1. wurtzite-type ZnO(0001) capacitor with N-terminated TaN(111) electrodes at zero bias, 8 cation planes thick, rock-salt TaN strained to fit the film, abrupt single-domain model, at the interface that the polarization points away from: r²SCAN+rVV10 (remark: not checked against measurements; an electrode reconstructed) areal density of O(film)–Ta(electrode) contacts 11.1 per nm², shortest O(film)–Ta(electrode) distance 2.22 Å, ⟨d⟩ of O(film)–Ta(electrode) contacts 2.22 Å, areal density of Zn(film)–Ta(electrode) contacts 33.3 per nm², shortest Zn(film)–Ta(electrode) distance 3.43 Å, ⟨d⟩ of Zn(film)–Ta(electrode) contacts 3.43 Å